reaction Mo(N(CH3)2)2* + O* → Mo(CH3NCH2)(N(CH3)2)* + OH* on Mo(111) | rev-vdW-DF2 (remark: this method missed its lab check) | activation energy relative to the separately adsorbed reactants 0.90 eV